With r²SCAN, we obtain for ZrTiO4 [C2/c] a crystal density of 5.29 g cm⁻³, an E_compound − E_competing phases of -3 meV per atom and a cohesive energy Ec of 7.16 eV/atom. Experimentally, ZrTiO4 (orthorhombic, Pbcn) has a density of 5.06 g/cm³.
Calculations on W2Mn2CaSr3O12 [P1] with r²SCAN+U yield a crystal density of 6.33 g cm⁻³ and an E_compound − E_competing phases of 8 meV per atom.
With r²SCAN+rVV10, we obtain for BiSb2S5 [Imm2] a crystal density of 5.05 g cm⁻³, an E_compound − E_competing phases of 16 meV per atom and a cohesive energy Ec of 3.27 eV/atom.
Calculations on Ga2C [C2] with r²SCAN yield a crystal density of 5.12 g cm⁻³, an E_compound − E_competing phases of 63 meV per atom, a cohesive energy Ec of 4.37 eV/atom and a DOS at EF of 0.20 per eV per atom.
With r²SCAN, we obtain for RhInSrO4 [Pmn21] a crystal density of 7.08 g cm⁻³, an E_compound − E_competing phases of 15 meV per atom and a cohesive energy Ec of 4.91 eV/atom.
With r²SCAN, we obtain for ScFe2CaN3 [Pmmn] a crystal density of 4.64 g cm⁻³, an E_compound − E_competing phases of 19 meV per atom and a cohesive energy Ec of 5.26 eV/atom.
With r²SCAN+rVV10, we obtain for SnInBSe5 [P3] a crystal density of 5.56 g cm⁻³, an E_compound − E_competing phases of 44 meV per atom and a cohesive energy Ec of 3.63 eV/atom.
With r²SCAN, we obtain for Nb3C3Sb [Cm] a crystal density of 7.49 g cm⁻³, an E_compound − E_competing phases of 474 meV per atom, a cohesive energy Ec of 6.46 eV/atom and a DOS at EF of 0.41 per eV per atom.
With r²SCAN, we obtain for Ni4Co2B [P21/c] a crystal density of 8.77 g cm⁻³, an E_compound − E_competing phases of 42 meV per atom, a cohesive energy Ec of 5.00 eV/atom and a DOS at EF of 0.75 per eV per atom.
With r²SCAN, we obtain for Ga5K12Ge7H41 [Pm] a crystal density of 2.22 g cm⁻³, an E_compound − E_competing phases of 1 meV per atom and a cohesive energy Ec of 2.48 eV/atom.
With r²SCAN+U, we obtain for GaFe2O4 [P41] a crystal density of 5.48 g cm⁻³ and an E_compound − E_competing phases of 9 meV per atom.
Calculations on In9Ni4Y11 [Cmmm] with r²SCAN yield a crystal density of 6.57 g cm⁻³, an E_compound − E_competing phases of -6 meV per atom, a cohesive energy Ec of 4.18 eV/atom and a DOS at EF of 0.52 per eV per atom.
With r²SCAN, we obtain for Nb7C2 [C2/m] a crystal density of 7.96 g cm⁻³, an E_compound − E_competing phases of 96 meV per atom, a cohesive energy Ec of 6.99 eV/atom and a DOS at EF of 0.53 per eV per atom.
With r²SCAN+rVV10, we obtain for Cu3Sn2O5 [P1] a crystal density of 7.33 g cm⁻³, an E_compound − E_competing phases of 54 meV per atom, a cohesive energy Ec of 4.64 eV/atom and a DOS at EF of 0.09 per eV per atom.
Calculations on Sn4Ta3Hf [Fmmm] with r²SCAN yield a crystal density of 11.92 g cm⁻³, a cohesive energy Ec of 5.58 eV/atom and a DOS at EF of 0.276 per eV per atom.
With r²SCAN, we obtain for Au2PtCs4 [Pnma] a crystal density of 6.26 g cm⁻³, an E_compound − E_competing phases of 42 meV per atom, a cohesive energy Ec of 2.41 eV/atom and a DOS at EF of 0.65 per eV per atom.